Calculated properties

Task: estimate the optB88-vdW//rev-vdW-DF2 result for the reaction SiH3Cl* → SiH2Cl* + H* on Si-terminated IrSi(011) (axes b < a < c) precovered with 2.5 CH2CHCH2 per nm² (1.57 nm² surface supercell) (remark: not checked against measurements).
Answer: reaction energy (each species adsorbed separately) -1.84 eV

Q: What does r2SCAN molecular dynamics give for one impact of a neutral 25 eV Ar atom on Mo(110), with half a layer of O in threefold hollows (2×1) (incident along the normal, aimed at a point 0.1 Å from the middle of the widest gap between the top atoms, on a line that passes 1.57 Å from Mo 0.1 Å below the top and 1.60 Å from Mo 0.1 Å below the top, slab at 0 K, depths below the host's highest atom, negative above it) (remark: one trajectory, not a mean)?
A: The distance from the projectile to its nearest atom (at 35.7 fs) is 1.81 Å, the distance from the projectile to its nearest atom (at 68 fs) is 2.46 Å, the distance from the projectile to its nearest atom (at 119 fs) is 2.77 Å, the distance from the projectile to its nearest atom (at 137 fs) is 2.94 Å, the distance from the projectile to its nearest atom (at 155 fs) is 3.19 Å and the distance from the projectile to its nearest atom (at 191 fs) is 3.83 Å.

Task: estimate the r2SCAN result for a phosphorus substitutional on germanium next to an aluminum substitutional on germanium in quartz-type GeO2 (charge 0, C1 symmetry, local vibrational mode: the 5th highest of 12, in a phonon gap).
Answer: share of the mode's kinetic energy (on the defect's P) 0.26, share of the mode's kinetic energy (on an O 1.55 Å from the defect's P, the higher in share of 2 such) 0.18, share of the mode's kinetic energy (on an O 1.50 Å from the defect's P) 0.17, share of the mode's kinetic energy (on an O 1.56 Å from the defect's P) 0.13, share of the mode's kinetic energy (on the defect's Al) 0.08 and share of the mode's kinetic energy (on an O 1.55 Å from the defect's P, the lower in share of 2 such) 0.08

Task: estimate the r2SCAN result for CoSn in P6/mmm, No. 191 (CoSn structure, sheared on the (0001) plane in the [-12-10] direction, all other stresses zero).
Answer: shear modulus (at small strain) 80 GPa

Task: estimate the r2SCAN result for an O atom (bonded to 3 In and 1 Zn; 3.04 Å from the defect) at interstitial H (charge -1; as a hydroxyl; nearest metals Zn at 2.3 Å, In at 2.5 Å, Zn at 2.5 Å, In at 2.7 Å and In at 3.0 Å) in amorphous In-Ga-Zn oxide (In:Ga:Zn = 3:1:1) (remark: such values missed their lab check; a learned potential made the glass; metals trap two of the electrons, and in HSE06 such forms are almost never as stable as charge +1).
Answer: quadrupole coupling C_Q of ¹⁷O 1.32 MHz and field-gradient asymmetry η 0.50

Task: estimate the HSE06 result for Os on Si's site in 4H-SiC in P63mc (4H polytype, charge +2, spin 1, on the quasi-cubic site of Si, about C3v symmetry, nucleus: C with 4 Si at 1.88 to 1.89 Å, 4.8 Å from the atom with the most spin, mean of 3 alike).
Answer: isotropic ¹³C hyperfine coupling a 1.37 MHz, axial ¹³C hyperfine coupling b (A∥ = a + 2b) 0.59 MHz, net spin on the atom (in its Voronoi cell) 0.008 electrons and net p spin on the atom (in its PAW sphere) 0.005 electrons

Q: What does RPBE on r2SCAN geometries give for cobalt diffusing by the vacancy mechanism in OsAl in Pm-3m, No. 221 (occupying the Al lattice site, associated with a missing Al atom) (remark: not checked against measurements; in the lowest pair an atom of Os has filled the Al vacancy and left its own site empty)?
A: The solute-vacancy binding energy (positive if they attract) is 0.31 eV.

Task: estimate the HSE06 result for V_O with added N near the a-ZrO2/a-SiO2 interface (0.3 Å deep in a-ZrO2, measured from interface 1) (remark: one site in one model; this method missed its lab check).
Answer: transition level above valence band of amorphous ZrO2 (+1/-1) 1.77 eV

Q: What does HSE06 give for a silicon substitutional on hafnium next to a fluorine substitutional on oxygen in baddeleyite-type HfO2 (charge 0, spin 1/2, on the O site with 3 Hf at a mean 2.08 Å, about C1 symmetry, nucleus: O with 3 Hf at 2.09 to 2.16 Å, 2.49 Å from the atom with the most spin)?
A: The principal ¹⁷O hyperfine value (smallest in size) is -27.8 MHz, the principal ¹⁷O hyperfine value (middle in size) is -27.8 MHz, the principal ¹⁷O hyperfine value (largest in size) is -42.0 MHz and the core-polarization part of the isotropic ¹⁷O hyperfine coupling is 3.16 MHz.

Task: estimate the optB88-vdW//rev-vdW-DF2 result for the reaction SiCl* → Cl* + Si* on Si-terminated tetragonal WSi2(112) precovered with 12.1 O per nm² (1.24 nm² surface supercell) (remark: the same calculation in rev-vdW-DF2 missed its lab check on clean surfaces' barriers; the surface itself rearranges; the layer rearranges into a higher form than its reference, and a lower one may exist; the barrier may be far too high, as the path may not begin at the reactant's lowest pose; the saddle has no imaginary mode on a rigid slab; may include a further rebuilding of the surface; the products may have a lower form, or attract).
Answer: reverse activation barrier from the separately adsorbed products 0.77 eV

Q: What does r2SCAN give for C-doped Si3Ge (P-4m2, 1.56% of Ge sites substituted, 1.9×10²⁰ cm⁻³) (ordered alloy host at its undoped r2SCAN lattice constants, with a periodic neutral impurity array) (remark: not checked against measurements)?
A: The mean linear lattice strain if the cell were freed is -0.177 %, the lattice strain along c if the cell were freed is -0.184 %, the lattice strain perpendicular to c if the cell were freed is -0.173 %, the linear lattice strain per dopant density is -9.38 Å³ and the theoretical change in the band gap from the dopants' lattice strain alone is -0.011 eV.

Task: estimate the optB88-vdW//rev-vdW-DF2 result for the reaction 2 Co(tmeda)Cl2(g) + SiCl4(g) + 4 H2(g) → Co2Si(s) + 2 tmeda(g) + 8 HCl(g) (tmeda: tetramethylethylenediamine) (remark: this method missed its lab check, putting depositions too far uphill).
Answer: electronic reaction energy 3.73 eV, reaction free energy with each gas at 1 bar (200 °C) 1.40 eV, reaction free energy with each gas at 1 bar (300 °C) 0.95 eV and reaction free energy with each gas at 1 bar (400 °C) 0.50 eV